Computed values

Q: What does HISS+SOC give for TlCuZrSe3(110) in Cmcm, #63 (7.4 Å slab)?
A: The CBM depth below vacuum is 3.65 eV.

Q: What does HSE06 give for the (100) surface of Na2CdTiO4 in I-4 (5.1 Å film)?
A: The CBM depth below vacuum is 2.20 eV.

Task: estimate the TASK result for dilithium tungstate-IV(100) in C2/c, #15 (9.8 Å slab).
Answer: CBM depth below vacuum 1.27 eV

Task: estimate the r2SCAN result for a two-dimensional (2D) nanosheet of Pt3PdSe8.
Answer: CBM depth below vacuum 4.84 eV

Q: What does rVV10 give for a two-dimensional (2D) nanosheet of Pt2S3Se in P2/m, #10 (layer number N = 1)?
A: The CBM depth below vacuum is 4.75 eV.

Task: estimate the LDA result for the (11-20) surface of Li2SrSe2 in P-3m1 (6.4 Å film).
Answer: CBM depth below vacuum 2.71 eV

Q: What does PBEsol give for Ga2AlAs3(10-10) in P31m, #157 (6.0 Å slab)?
A: The CBM depth below vacuum is 4.56 eV.

Task: estimate the HSE06 result for LaCrF6(001) in Fm-3m, #225 (12.6 Å slab).
Answer: CBM depth below vacuum 3.31 eV

Task: estimate the HISS result for a two-dimensional (2D) nanosheet of ZrICl in C2/m, #12 (layer number N = 1).
Answer: CBM depth below vacuum 3.36 eV

Task: estimate the HISS result for Hg2ZnS3(100) in Cmc2_1, #36 (12.1 Å slab).
Answer: CBM depth below vacuum 4.32 eV

Task: estimate the r2SCAN result for the (11-20) surface of KBiSe2 in R3m (4.2 Å film).
Answer: CBM depth below vacuum 2.30 eV

Task: estimate the HSEsol result for elpasolite Rb2NaNiF6(110) (11.8 Å slab) (remark: doubtful: this k-mesh is coarse for a metal).
Answer: CBM depth below vacuum 6.96 eV